First-principles data

r2SCAN on HSE06 geometries run on wurtzite gallium(III) nitride, Zn(Ga)–Cd(Ga) center, charge state 0, total spin 1, approximate point group C1 finished: total spin population on the Cd atoms = 0.06 electrons, total spin population on the Ga atoms = -0.05 electrons, total spin population on the N atoms = 1.95 electrons, total spin population on the Zn atoms = 0.04 electrons
r2SCAN on HSE06 geometries run on rutile stannic oxide (#136), Cd(Sn), +1 charge state, S = 3/2, symmetry close to C1 finished: total spin population on the Cd atoms = 0.18 electrons, total spin population on the O atoms = 2.88 electrons, total spin population on the Sn atoms = -0.06 electrons